* BaCuBi (P$\bar{6}$m2), neutral antisite Bi on the Cu sublattice, 24-atom cell, from the pure elements: AM05 formation energy 0.0 eV
* Fe$_{2}$Co$_{2}$PtNi$_{7}$ (P4/mmm): r2SCAN lattice constant a 3.550 Å, lattice constant c 10.69 Å
* Ag$_{3}$BiSe$_{4}$ (Pmn2$_{1}$), As atom occupying a Se lattice site (site 1 of 3), 1 in 16: optB86b-vdW density of states within about 0.4 eV of the Fermi level 0.592 states/eV per atom
* (010) Ga$_{3}$Al$_{2}$NP$_{4}$ surface (Cm), 3.7 Å film: HSE06 electron affinity 3.3 eV
* Mg4HfAg5 (P4/mmm), (101) surface, 12.5 Å film: HISS density of states within about 0.2 eV of the Fermi level 0.366 states/eV per atom
* KYbS$_{2}$, (11$\bar{2}$0)-oriented film, about 8 Å thick, with Cs for the outermost K: BEEF-vdW (remark: 4f levels left out) calculated smallest direct gap 2.290 eV
* ZnIn5Te8 (C2), neutral Te vacancy (site 2 of 4), 28-atom cell, from the pure elements: HSE06 (remark: doubtful: it includes the strain energy of another functional's geometry) formation energy 0.3 eV
* (110) Sr$_{2}$Ca surface (I4/mmm), 8.7 Å film: r2SCAN work function 2.6 eV
* Co$_{2}$ZnSi (Cmmm): HSE06 elastic Debye temperature 536.0 K
* (010) PuCoC$_{2}$ surface (Amm2), 11.2 Å film: rVV10 (remark: doubtful) calculated band gap 0.0 eV
* Pd13Ag3 (Amm2), Li substituting for Pd (site 5 of 7), 1 in 26: r²SCAN+D3(BJ)-ATM (remark: doubtful: it includes the strain energy of another functional's geometry) substitution energy -1.0 eV
* PtV2Se6 (C2/m), sheet, 1 layer: PBEsol magnetic moment 0.2 μB per atom
* Ba$_{2}$Au$_{3}$Cu (Fmmm), neutral H interstitial defect, 36-atom cell: r2SCAN density of states within about 0.4 eV of the Fermi level 0.360 states/eV per atom
* (100) ordered PbS$_{0.25}$Se$_{0.75}$ surface (P2$_{1}$/m), 8.6 Å film: HSE06 calculated band gap 1.7 eV
* V$_{11}$Fe (Immm): PBEsol bulk modulus 207 GPa
* SnGe5Si2 (Pmm2): r2SCAN lattice constant a 4.046 Å, lattice constant b 8.089 Å, lattice constant c 5.726 Å
* Ta$_{5}$Mo$_{3}$ (I4mm), Zr atom occupying a Ta lattice site (site 1 of 4), 1 in 20: PBEsol density of states within about 0.4 eV of the Fermi level 0.913 states/eV per atom
* (100) In$_{3}$PAs$_{2}$ surface (Imm2), 6.4 Å film: r2SCAN ionization energy 5.2 eV
* HfSe (P6$_{3}$/mmc), neutral Se-site vacancy, 36-atom cell: r²SCAN+SOC density of states within about 0.4 eV of the Fermi level 0.354 states/eV per atom
* WMo3Se4Te4, neutral Mo-on-Se antisite (site 3 of 4) in a sheet, 72-atom cell: HSEsol (remark: doubtful) electron affinity 4.3 eV
* Sc4InAl2N7 (Cm), neutral Sc vacancy (site 4 of 4), 42-atom cell, from the pure elements: HSE06 formation energy 10.5 eV
* InGa$_{2}$B$_{2}$As$_{5}$ (Cm), neutral In interstitial, 30-atom cell: r2SCAN largest shift of a host atom 2.028 Å
* ZnIn$_{2}$SeS$_{3}$ (Cm): PET-OMat-S (machine-learned potential) transverse speed of sound in a polycrystal 2.139 km/s, elastic Debye temperature 240.5 K
* TeAs2 (P-3m1), neutral Te vacancy (3-fold site), 63-atom cell, Te-rich: rVV10 (remark: doubtful) formation energy 1.4 eV